Computed values

| crystal | space group | theory | remark | ω_max(Γ) [1/cm] |
|---|---|---|---|---|
| Pb2FeTaO6 | I4/m | PBEsol | not the ground state; without LO-TO splitting | 787 |
| BaSr2Zn | P4mm | PBEsol | without LO-TO splitting | 108 |
| tetragonal intermetallic Zn7Al | I4/mmm | PET-MAD-S 1.6 (machine-learned potential) | without LO-TO splitting | 237 |
| tetragonal intermetallic Ba4CuZn | P4/mmm | PBEsol | without LO-TO splitting | 113 |
| Nb2ZnAl3 | P63/mmc | PET-MAD-S 1.6 (machine-learned potential) | without LO-TO splitting | 543 |
| monoclinic BiSn2SbTe5 | Cm | PBEsol | without LO-TO splitting | 126 |
| orthorhombic Bi2OSF2 | Pmc21 | r²SCAN | without LO-TO splitting | 528 |
| triclinic intermetallic La8CuSn2 | P-1 | PET-OMAD-S (machine-learned potential) | without LO-TO splitting | 161 |
| orthorhombic titanium aluminum oxide (Ti3AlO) | Cmcm | SevenNet-l3i5 (machine-learned potential) | without LO-TO splitting | 433 |
| rhombohedral intermetallic FePt2Au | R-3m | EAM (force field) | without LO-TO splitting | 247 |
| orthorhombic barium silver silicide (BaAgSi) | Immm | PET-OMat-S (machine-learned potential) | without LO-TO splitting | 360 |
| orthorhombic Ag2SiTe3 | Cmc21 | PET-OMat-S (machine-learned potential) | without LO-TO splitting | 348 |